Calculated properties

compound & symmetry & case & functional & remark & result \\
\hline
Pt8Te & I4/mmm & (001) surface, 7.9 Å film & HSE06 & doubtful: it includes the strain energy of another functional's geometry & surface energy 1.61 J/m2 \\
Pd$_3$SbO$_8$ & R$\bar{3}$m & - & HISS & - & density of states within about 0.4 eV of the Fermi level 0.273 states/eV per atom \\
CoPtAl$_2$ & P2$_1$ & - & PBEsol+SOC & doubtful: it includes the strain energy of another functional's geometry & energy of mixing from PtAl and CoAl in the P213 structure 22.70 meV/atom \\
Ca$_2$RhNiGe$_2$ & P$\bar{4}$m2 & neutral point defect $\mathrm{V_{Ca}}$, 24-atom cell, from the pure elements & HSE06 & doubtful: it includes the strain energy of another functional's geometry & defect formation energy 2.14 eV \\
TaCo$_8$ & I4/mmm & (110) surface plane, 10.6 Å film & PBEsol & - & net moment 1.17 μB/atom \\
Mg$_8$In$_3$ & C2/m & - & PET-OMat-S (machine-learned potential) & - & lowest optical phonon at the zone centre (negative if imaginary) 42.64 cm⁻¹ \\
YScAgCu & - & thin film exposing the (110) face, about 10 Å thick & PBEsol & - & density of states within about 0.2 eV of the Fermi level 0.953 states/eV per atom \\
LiCaGaF$_6$ & P312 & (11$\bar{2}$0) surface plane, 7.6 Å film & sX-LDA & - & electron affinity 3.10 eV \\